stannite Cu2HgSnSe4 (I-42m) / LDA / calculated band gap: 0.00 eV [expt.: band gap = 0.17 eV (tetragonal)]
COS (R3m, #160), P = 1 GPa / LDA / calculated band gap: 4.05 eV
VMnKF6 (P312, #149) / r2SCAN / calculated band gap: 1.00 eV
Co2ZrEr (Fm-3m, #225), under biaxial strain of +3% in the (110) plane / HSE06 / calculated band gap: 0.00 eV
Mo3S2Te4 (P3m1, #156), P = 3 GPa / HSE06+D3(BJ) / calculated band gap: 0.00 eV
ordered GeSe0.25S0.75 (Pm, #6), 50% unlike-species pairs, Pm ordering / HSE06 / calculated band gap: 0.95 eV
W2TaS2Se4 (P3m1, #156) / r²SCAN+D3(BJ) / calculated band gap: 0.00 eV
GeBiSbTe4, sheet / GW (G0W0@PBE) / calculated band gap: 0.76 eV
Cu2CaO3 (Pmmn, #59), under biaxial strain of -0.5% in the (001) plane / r2SCAN / calculated band gap: 0.00 eV
In4AgCu2 (R-3m, #166) / HISS / calculated band gap: 0.00 eV
Re4NbTa2 (C2/m, #12) / PBEsol / calculated band gap: 0.00 eV
Mg7S5Se2 (R-3m, #166), under biaxial strain of -0.8% in the (0001) plane / HSE06 / calculated band gap: 2.85 eV
TiRu6Si5 (Cmmm) / HSE06 / calculated band gap: 0.00 eV
TaNa3F8 (C2/c, #15), under biaxial strain of -2% in the (100) plane / GW (G0W0@PBE) / calculated band gap: 9.10 eV
Rh5Ni3 (P4/mmm, #123) / BEEF-vdW / calculated band gap: 0.00 eV
Ga3In4As4Sb3 (R3m), at 4 GPa / r2SCAN / calculated band gap: 0.44 eV
MoO2 (Pa-3, #205) / PBEsol+DMFT / calculated band gap: 0.00 eV
Y2ScAlN4 (C2/m) / PBE0 / calculated band gap: 1.96 eV
C7H3IN4 (P21, #4) / BEEF-vdW / calculated band gap: 2.62 eV
Bi2MgO4 (C2/m, #12), P = 4.5 GPa / HSE06 / calculated band gap: 2.78 eV
TiWSe4 (Cmmm, #65) / r2SCAN / calculated band gap: 0.00 eV
TaVPt8 (Cmmm), on the lattice of ZrTaPt8 / HSE06 / calculated band gap: 0.00 eV
BaCaHf2O6 (P4/mmm) / GW (G0W0@HSE06) / calculated band gap: 5.91 eV
K4CdCl6 (R-3c), -1.5% biaxial strain in the (0001) plane / revM06 / calculated band gap: 6.95 eV